r2SCAN+D3(BJ) run on (001)-oriented ScMoO4F surface (C2/m), 14.8 Å thin film finished: VBM depth below vacuum = 9.28 eV
r2SCAN run on ordered IrIn0.5Ga0.5 (P4/mmm), Al_Ga, 1 of 8 replaced finished: DOS near EF (about ±0.4 eV) = 0.304 states/eV per atom
PBEsol+DMFT run on CrIn2Se4 (Imma) finished: max. long-lived d moment (PM state) = 3.925 μ_B, maximum short-time (τ = 0) d-shell moment = 4.056 μ_B
HSE12 run on (110)-oriented thortveitite-type Mn2As2O7 surface, 15.7 Å thin film (remark: not the ground state) finished: E_vac − E_CBM = 3.56 eV
r2SCAN+SOC run on Pt (Fm-3m), (311) surface, 5.9 Å film finished: DOS near EF (about ±0.2 eV) = 1.088 states/eV per atom
HSEsol run on NbSiSe (P4/nmm), neutral Nb vacancy, 48-atom cell finished: DOS near EF (about ±0.4 eV) = 0.285 states/eV per atom
PBEsol run on CaPd2In7 (I4/mmm) finished: E_f = -0.41 eV/atom
MACE-MPA-0 (machine-learned potential) run on LaScRu2O6 (R3) finished: C44 = 52.50 GPa, Γ-point frequency of the computational cell's topmost phonon branch = 520.5 cm^-1, νH = 0.363, longitudinal sound velocity vl (polycrystalline) = 5.715 km/s, transverse sound velocity vt of the polycrystalline aggregate = 2.648 km/s, θD from elastic constants = 382.0 K
PET-MAD-S 1.6 (machine-learned potential) run on Mg3YCu3 (P63/m) finished: bulk modulus B = 51 GPa
rev-vdW-DF2 run on Hf5ZrC2N4 (P-3m1), neutral V_Hf (site 2 of 3), supercell of 36 atoms finished: DOS near EF (about ±0.4 eV) = 0.230 states/eV per atom
PBEsol run on SnZrCl6 (R-3) finished: calculated max. energy gap near EF = 2.127 eV, calculated occupied-unoccupied gap = 2.127 eV
PET-OMAD-S (machine-learned potential) run on NaBC (P-6m2) finished: arithmetic mean of the Voigt and Reuss shear moduli = 90.54 GPa, aggregate Young's modulus Y (VRH) = 234.9 GPa, C11 = 497.7 GPa, C12 = 182.5 GPa, C13 = 51.43 GPa, C33 = 286.1 GPa
PBEsol run on Ge3C2 (Imm2), (110) surface, 11.4 Å film finished: E_vac − E_CBM = 4.42 eV
r2SCAN run on CsH4AlO2F4 (C2/c), neutral V_H (site 2 of 2), relative to the pure elements, supercell of 24 atoms finished: defect formation enthalpy ΔHf = 3.47 eV
r2SCAN+SOC run on Sr3Pd4Sb4 (Immm) finished: DOS near EF (about ±0.4 eV) = 0.446 states/eV per atom
r2SCAN run on (100)-oriented La2Ni2In surface (P4/mbm), 3.8 Å thin film (remark: doubtful) finished: workfunction = 2.39 eV
PBEsol+D3 run on (010)-oriented BaCF surface (C2/m), 10.8 Å thin film (remark: doubtful: it includes the strain energy of another functional's geometry) finished: surface energy γ = 0.68 J/m²
r2SCAN+D3(BJ) run on TaS2 (R-3m), Ga_Ta, 1 of 8 replaced finished: DOS near EF (about ±0.4 eV) = 0.396 states/eV per atom
PET-OMat-S (machine-learned potential) run on Pb8S5Se3 (Pmm2), neutral Pb vacancy (site 2 of 8), 32-atom cell, from the pure elements finished: defect formation enthalpy ΔHf = 1.85 eV
OFR2 run on HfWSi2C4 (P3m1) (remark: doubtful: it includes the strain energy of another functional's geometry) finished: E_f = 0.04 eV/atom
r2SCAN run on CdHg3Sn2Si2P8 (C2) finished: mean Hg–neighbor distance (4 nearest neighbors) = 2.570 angstrom, mean Cd–neighbor distance (4 nearest neighbors) = 2.514 angstrom
PBEsol run on Ga3AlP3As (Pmm2) finished: volume per atom = 20.8 Å³ per atom
HSE06 run on InCdTiCl6 (P312) finished: calculated occupied-unoccupied gap = 2.550 eV, maximum spin magnetic moment on a single atom = 0.884 μ_B
r2SCAN run on Nb2Co3Al (P63/mmc) finished: DOS near EF (about ±0.4 eV) = 1.193 states/eV per atom
r2SCAN+D3(BJ)+SOC run on (110)-oriented ScHfN2 surface (P4/mmm), 6.7 Å thin film finished: DOS near EF (about ±0.2 eV) = 0.208 states/eV per atom
HISS run on L12 PdCu3 (Pm-3m), Ta_Pd, 1 of 8 replaced finished: DOS near EF (about ±0.4 eV) = 0.230 states/eV per atom
MACE-MPA-0 (machine-learned potential) run on (11-20)-oriented Th2N2Se surface (P-3m1), 6.0 Å thin film finished: surface energy γ = 1.13 J/m²
r2SCAN+rVV10 run on GeSb2Te4 (R3m), Fe_Sb (site 2 of 2), 1 of 8 replaced finished: unit cell dimension a = 4.184 angstrom, length of lattice vector c = 42.40 angstrom, avg. dopant–NN distance (6 neighbors) = 2.854 angstrom, change in average atomic volume = -2.916 %
HSEsol run on CdTiTeO6 (P312) finished: calculated electronic band gap = 3.80 eV
PBEsol run on rhombohedral BiAlO3, Ti_Bi, 1 of 8 replaced finished: net spin magnetic moment per cell = 1 μ_B, maximum spin magnetic moment on a single atom = 0.719 μ_B
r2SCAN+D3(BJ) run on Nb6SnWS16 (Pm) (remark: doubtful: it includes the strain energy of another functional's geometry) finished: E_f = -1.04 eV/atom
HSE06 run on Pd5Zn2Si (Pbam), (100) surface, 10.7 Å film finished: workfunction = 4.42 eV